Simulation summary

brookite TiO2 with 2 In for Ti and 1 O vacancy in 16 formula units, lowest arrangement found, stress-free by HSE06 on r2SCAN+rVV10 geometries (remark: the same calculation in r2SCAN+rVV10 missed its lab check; the rutile cell can't hold a distortion that may lower it; these methods wrongly put other TiO2 phases below rutile; the brookite cell's phonons weren't tested) → ΔE_tot w.r.t. the rutile-type phase -35.5 meV per formula unit
α-PbO2-type TiO2 with 2 Ga for Ti and 1 Mo for Ti in 16 formula units, lowest arrangement found, stress-free by r2SCAN+rVV10 (remark: this method missed its lab check; these methods wrongly put other TiO2 phases below rutile; the α-PbO2-type cell's phonons weren't tested) → ΔE_tot w.r.t. the rutile-type phase -21.4 meV per formula unit